{"compound": "aqueous cleavage of the Si-H bond of Si(OSiH3)2(SiH3)-H (a cluster model of silicon's native oxide) by HF with H3O⁺", "system": "1 M pre-complexed etchant, +3 explicit H2O, associative route", "method": "ωB97M-V/SMD//B3LYP-D4", "remark": "this method missed its lab check", "electronic energy of the entrance-channel complex relative to the separated-reactant asymptote [kJ/mol]": -28.7, "electronic energy of the first transition state (Si–F bond formation with 2 hydrogen transfers) with respect to the isolated reactants [kJ/mol]": -6.1, "ΔE_elec of the intermediate (adduct) vs. separated reactants [kJ/mol]": -17.0, "ΔE‡_elec (separated reactants → TS2, Si–H bond rupture with H transfer) [kJ/mol]": 15.6, "relative electronic energy of the product complex (separated reactants set to zero) [kJ/mol]": -126.5}
{"compound": "otherwise H-covered Si(001)-2×1", "system": "reaction SiF4(g) → SiF3* + F* (dissociative adsorption) at neighbouring atoms of two dimers in one row (bare Si and bare Si), 2.36 nm² cell", "method": "transition-state theory on RPBE//r²SCAN+rVV10", "remark": "r2SCAN+rVV10 missed its lab check on barriers", "log10 of the number of barrier crossings per second per free site from the gas at 1 Torr, 400 °C": -2.5, "log10 of the number of barrier crossings per second per free site from the gas at 1 Torr, 600 °C": -1.3, "log10 of the number of barrier crossings per second per free site from the gas at 1 Torr, 800 °C": -0.5, "log10 of the number of barrier crossings per second per free site from the gas at 1 Torr, 1000 °C": 0.1}
{"compound": "W/o-HfO₂/W stack in short circuit ((001)-oriented Pca2_1 film, (110)-oriented metal)", "system": "8 cation planes thick, bcc W strained to fit the film, abrupt single-domain model, polarization counted from cubic fluorite, with 1/2 N added for each outermost cation at its top interface, at the bottom electrode", "method": "LDA on r²SCAN+rVV10 geometries", "remark": "the same calculation in r2SCAN+rVV10 missed its lab check; includes any change in the interface's bonding", "electron barrier with polarization pointing away from the electrode minus that with it pointing toward the electrode [eV]": -0.52}
{"compound": "gas-phase dissociation Co(OAc)3⁻ → Co(OAc)2⁻ (rearranged) + OAc", "method": "ωB97M-V//ωB97X-D3(BJ)", "remark": "not checked against measurements", "dissociation energy at 0 K [eV]": 4.38}